complex of one oxygen vacancy and 2 hydrogen atoms near the interface of amorphous HfO2 on single-layer WS2, 1.1 Å into the amorphous HfO2 from interface 1; HSE06+D3(BJ) (remark: one site in one model; a metastable level; this method missed its lab check); energy separation from the monolayer WS2 VBM up to the (+1/0) transition level: 1.20 eV
gas-phase abstraction Pt(MeCp)(CH3)3 + CF3 → Pt(MeCp)(CH2)(CH3)2 + CHF3; transition-state theory with Eckart tunneling on ωB97M-V//ωB97X-D3(BJ) (remark: not checked against measurements); log10 of the per-collision reaction probability at 100 °C in the high-pressure limit: -7.4; log10 of the per-collision reaction probability at 200 °C in the high-pressure limit: -7.1; log10 of the per-collision reaction probability at 300 °C in the high-pressure limit: -6.8; log10 of the per-collision reaction probability at 400 °C in the high-pressure limit: -6.6
substitutional P on the Ta site in amorphous TaC, mean over sites; r²SCAN (remark: a learned potential made the glass); Bader charge of P: 0.30 e; P Bader volume: 14.9 Å³; P magmom: 0 μB; separation of the phosphorus atom from its closest neighbor: 1.87 Å
interstitial H in amorphous In-Ga-Zn oxide (In:Ga:Zn = 1:3:2); HISS + transition-state theory with r2SCAN prefactors (remark: a learned potential made the glass; the activation energy is too high, to judge by measurements); sample-to-sample standard deviation of the diffusion activation energy, charge +1, 100–400 °C: 0.18 eV
amorphous InGaO_x (In/Ga = 1/5), O atom (neighbours Ga at 1.88 Å (which has 3 O), Ga at 1.91 Å (5 O), In at 2.03 Å (6 O); 3.67 Å from the defect) at an O vacancy holding one H (charge -1; as H on metal; the missing O was bonded to 3 Ga; nearest metals Ga at 1.4 Å, Ga at 1.9 Å, Ga at 2.0 Å, Ga at 3.2 Å and Ga at 3.5 Å); r²SCAN (remark: not checked against measurements; a learned potential made the glass; metals trap two of the electrons, and in HSE06 such forms are almost never as stable as charge +1; without the cell's charged background, about 0.2 eV higher per unit of positive charge; with the core hole its sign may differ); initial-state contribution to the O 1s binding energy shift from the average over O atoms in the defect-free film: -0.35 eV; initial-state ΔBE(O 1s) vs. the same atom without the defect: -0.42 eV
gaseous TiCl2Br, name: bromodichlorotitanium; binary-encounter-Bethe (BEB) theory on G0W0 levels//ωB97X-D3(BJ) (remark: not checked against measurements); maximum total electron ionization cross section σ_max: 14.3 Å²; peak position of the electron-impact ionization cross section: 68 eV
amorphous InGaZnO4 of low density (5.24 g/cm³), O atom (neighbours Ga at 1.84 Å (which has 4 O), Zn at 1.85 Å (3 O), Zn at 1.90 Å (3 O); 2.82 Å from the defect) at an O vacancy (charge 0; the missing O was bonded to 1 In and 3 Zn; nearest metals Zn at 1.8 Å, In at 1.9 Å, Zn at 2.3 Å and Zn at 2.7 Å), 1 eV broadening, energy scale calibrated to ZnO's measured peak; r2SCAN with half a core hole (remark: such values missed their lab check; a learned potential made the glass); oxygen K-edge XAS onset (0.25 Mb cross-section threshold): 532.34 eV; O K-edge XAS centroid (528–548 eV): 539.13 eV; O K-edge XANES peak energy (peak 1 of 4): 535.6 eV; hν at the 2nd of 4 O K-edge absorption maxima: 540.5 eV; O K-edge absorption peak energy (3rd of 4 peaks): 543.0 eV; photon energy of the 4th of 4 absorption maxima at the oxygen K edge: 545.3 eV
hexagonal Ti2AlC in P6_3/mmc, iron diffusing by the vacancy mechanism, on Al's site, paired with a vacancy of Al; PBEsol on r2SCAN geometries (remark: the same calculation in r2SCAN missed its lab check); activation energy of diffusion at a fixed vacancy concentration: 0.73 eV
amorphous InZnO_x (In/Zn = 1/1), O atom (bonded to 2 In and 2 Zn; 3.31 Å from the defect) at an O vacancy (charge +2; the missing O was bonded to 4 In; nearest metals In at 2.6 Å, In at 2.7 Å, In at 2.7 Å, In at 2.8 Å and Zn at 3.4 Å); r²SCAN (remark: not checked against measurements; a learned potential made the glass; includes a lasting rearrangement of the glass; without the cell's charged background, about 0.2 eV higher per unit of positive charge; with the core hole its sign may differ); initial-state contribution to the O 1s binding energy shift from the average over O atoms in the defect-free film: -0.20 eV; initial-state ΔBE(O 1s) vs. the same atom without the defect: 0.02 eV
gaseous GeCl2Br, name: bromodichlorogermyl radical; G0W0@ωB97X-D3(BJ)//ωB97X-D3(BJ) (remark: not checked against measurements); ionisation energy of occupied level 1, counted from the highest, degenerate levels grouped: 9.6 eV; ionisation energy of occupied level 2, counted from the highest, degenerate levels grouped: 11.3 eV; ionisation energy of occupied level 3, counted from the highest, degenerate levels grouped: 11.5 eV; ionisation energy of occupied level 4, counted from the highest, degenerate levels grouped: 12.2 eV; ionisation energy of occupied level 5, counted from the highest, degenerate levels grouped: 12.5 eV; ionisation energy of occupied level 6, counted from the highest, degenerate levels grouped: 13.0 eV
AlCl3I on Al/Cu-terminated η2-CuAl(001) (axis setting b < c < a); RPBE//rev-vdW-DF2 (remark: the same calculation in rev-vdW-DF2 missed its lab check; some starts fell apart, so it may be short-lived); energy of formation from Al(s), HCl(g), HI(g) and H2(g): -5.27 eV
HCOOH* → HCO* + OH* elementary step on ruthenium (0001) with 1.9 1,3-cyclohexadiene molecules per square nanometre, 1.59 nm² cell, chd: 1,3-cyclohexadiene; rev-vdW-DF2 (remark: this method missed its lab check on clean surfaces' barriers; the clean surface's cell may differ in width); ΔETS relative to the clean surface (gas-phase reference for both): 0.04 eV